r2SCAN-L gives a neutral missing Al atom (next to 9 Al and 2 Mn) in orthorhombic Mn-Co-Al compound MnCoAl$_{12}$ in Amm2, #38 (28-atom supercell) a density of states within about 0.4 eV of the Fermi level of 0.368 states/eV per atom.
r2SCAN+D3(BJ)-ATM predicts that a neutral Si interstitial in Ti8PdSi2Sb4 in C2 (30-atom cell) has a density of states within about 0.4 eV of the Fermi level of 0.679 states/eV per atom.
N12 predicts that the (11-20) surface of RbBrF2 in R-3m (9.1 Å film) has a calculated band gap of 3.08 eV.
rVV10 gives Se substituting for S (site 4 of 8) in Ta2NbWS8 in P3m1 (1 in 32) a density of states within about 0.4 eV of the Fermi level of 0.522 states/eV per atom.
PBEsol predicts that a thin film exposing the (100) face of Ni-Au-Ga compound Ni$_{2}$AuGa (roughly 9 angstroms thick, using the ordered phase's crystallographic axes, outermost nickel atoms replaced by cobalt) has a density of states within about 0.2 eV of the Fermi level of 0.973 states/eV per atom, a spin polarisation near the Fermi level of -49.55 % and a largest spin moment on one atom of 1.433 μB.
LDA gives ScGa5Al2N8 in Cm a calculated widest gap near the Fermi level of 2.409 eV and a calculated gap between filled and empty levels of 2.409 eV.
RPA@r2SCAN gives PtRh3Al4 in Im-3m (remark: doubtful: the cell and its end members may not have kept one structure) an energy of mixing from RhAl and PtAl in the Pm-3m structure of 28.49 meV/atom.
HSE06 gives tetragonal calcium platinum silver germanide (Ca$_{2}$Pt$_{3}$AgGe$_{4}$) in P$\bar{4}$m2, #115 a density of states within about 0.4 eV of the Fermi level of 0.352 states/eV per atom.
AM05 predicts that Ag substituting for Pd in cubic Ba-Sr-Pd compound BaSr$_{3}$Pd in Pm$\bar{3}$m, #221 (25% Ag-doped) has a density of states within about 0.4 eV of the Fermi level of 0.901 states/eV per atom.
HSEsol gives cubic perovskite CsYbBr$_{3}$ (remark: 4f levels left out) a calculated widest gap near the Fermi level of 5.606 eV and a calculated gap between filled and empty levels of 5.606 eV.
r2SCAN gives the (010) surface of AlNbO4 in C2/c (10.1 Å film) a calculated smallest direct gap of 3.373 eV.
r2SCAN predicts that a neutral Co antisite on the Zr site in cubic Zr-Co-Zn compound ZrCo$_{2}$Zn in Fm$\bar{3}$m, #225 (32-atom supercell) (remark: doubtful: two programs disagree under PBEsol) has a net spin moment of the cell of 6.241 μB.
r2SCAN predicts that a neutral missing Fe atom in cubic Nb-Fe-Pd compound NbFe$_{4}$Pd in F$\bar{4}$3m, #216 (24-atom supercell) has a density of states within about 0.4 eV of the Fermi level of 0.739 states/eV per atom, a spin polarisation near the Fermi level of -45.42 %, a net spin moment of the cell of 34.26 μB and a largest spin moment on one atom of 2.790 μB.
TASK predicts that P substituting for O (site 2 of 3) in monoclinic Cs$_{3}$HSe$_{2}$O$_{8}$ in C2/m, #12 (12.5% P-doped) has a net spin moment of the cell of 0.999 μB and a largest spin moment on one atom of 0.450 μB.
HISS gives triclinic Ag-In-Sn compound Ag$_{5}$In$_{2}$Sn$_{2}$ in P$\bar{1}$, #2 a calculated band gap of 0.00 eV.
PBEsol predicts that Ga substituting for Ge (site 2 of 2) in orthorhombic strontium gold germanide (Sr$_{2}$AuGe$_{3}$) in Fmmm, #69 (1/12 substitution) has a density of states within about 0.4 eV of the Fermi level of 0.310 states/eV per atom.
r2SCAN predicts that tetragonal AgBi$_{2}$SbTe$_{4}$ in I4/mmm, #139 has a density of states within about 0.4 eV of the Fermi level of 0.457 states/eV per atom.
MS1 gives the (100) surface of Cd2SnSiP4 in I-4 (11.5 Å film) (remark: doubtful: it includes the strain energy of another functional's geometry) a surface energy of 0.82 J/m².
r2SCAN+rVV10 predicts that a neutral Ta antisite on the Hf site (next to 6 S) in trigonal Hf$_{2}$TaS$_{4}$Se$_{2}$ in P3m1, #156 (36-atom supercell) has a mean outward shift of the defect site's first shell of neighbours of -0.048 Å and a largest shift of a host atom of 0.054 Å.
r2SCAN gives Co substituting for Ni in SrNiGe3 in I4mm (1 in 5) a density of states within about 0.4 eV of the Fermi level of 0.339 states/eV per atom.
r2SCAN+D3(BJ) predicts that tetragonal Ce-Pd-Al compound CePdAl$_{3}$(100) surface in I4mm, #107 (4.3 Å thick film) has a density of states within about 0.2 eV of the Fermi level of 1.519 states/eV per atom.
PBEsol gives trigonal Zr-Ni-Zn-Al compound Zr$_{2}$Ni$_{4}$ZnAl in P$\bar{3}$m1, #164 a bulk modulus of 162 GPa.
r2SCAN gives the neutral H interstitial in hexagonal Mo$_{3}$VS$_{6}$Se$_{2}$ in P$\bar{6}$m2, #187 (36-atom supercell) a net spin moment of the cell of 2 μB and a largest spin moment on one atom of 0.565 μB.
HSE06 predicts that a neutral Ag vacancy (next to 5 Ag and 7 Pd) in Pd7Ag5 in Pmm2 (36-atom cell) has a density of states within about 0.4 eV of the Fermi level of 0.546 states/eV per atom.
PBEsol predicts that trigonal Ga$_{4}$NP$_{2}$Sb(11$\bar{2}$0) surface in P3m1, #156 (3.8 Å thick film) has an ionization potential of 5.51 eV.
PBEsol gives orthorhombic Ti$_{3}$SiO in Cmcm, #63 a lowest optical phonon at the zone centre (negative if imaginary) of 171.2 cm⁻¹.
r2SCAN gives a neutral Ca vacancy (14-fold site) in Ca2PdAu3In2 in P3m1 (32-atom cell) a density of states within about 0.4 eV of the Fermi level of 0.419 states/eV per atom.
PBEsol predicts that orthorhombic Cd$_{2}$STe(010) surface in Pmc2$_{1}$, #26 (7.5 Å thick film) has an electron affinity of 4.24 eV.
LDA gives tetragonal Ba-Mg-Sn compound BaMg$_{2}$Sn$_{2}$ in P4/nmm, #129 a density of states within about 0.4 eV of the Fermi level of 0.289 states/eV per atom.
r2SCAN predicts that the (001) surface of AuSn4Sb in C2/c (11.8 Å film) has a work function of 4.22 eV.
PBEsol predicts that Pd substituting for Pt (6-fold site) in hexagonal strontium platinum boride (SrPt$_{4}$B) in P6/mmm, #191 (1/24 substitution) has a density of states within about 0.4 eV of the Fermi level of 0.498 states/eV per atom.
PBEsol+DMFT predicts that Ga substituting for Si in Fe5Si in Cmmm (1 in 6) has a largest lasting moment of a d shell in the paramagnet of 1.988 μB and a largest instantaneous moment of a d shell of 2.412 μB.